Crystal & Space group & Theory & Result \\
\hline
AgMnSbBr6 & Pnn2 & r2SCAN+U & average volume per atom 29.6 Å³/atom \\
BiHgS2Cl & Pnma & r2SCAN+rVV10 & magnetization M 0.00 Bohr magnetons per atom \\
Bi₂Br₂W & I4/mmm, tetragonal & GGA-PBE & ρ 6.49 g/cm³; ΔE vs. competing phases 413 meV/atom; cohesive energy E$_{c}$ 3.24 eV atom⁻¹; density of states at the Fermi level 0.37 per eV per atom \\
monoclinic KMo$_{2}$Cl$_{5}$F$_{2}$ & C2 & r2SCAN meta-GGA & enthalpy of formation -1.76 eV atom⁻¹ \\